First-principles data

Within vdW-DF2, acetylacetone (enol) adsorbed on Pt(111), with a quarter layer of O in fcc hollows (2×2) (associative (non-dissociative) adsorption at 0.94 nm⁻²) (remark: a bond of the surface opens) is found to have a shortest interfacial C-O bond, adsorbate C to substrate O of 1.36 Å.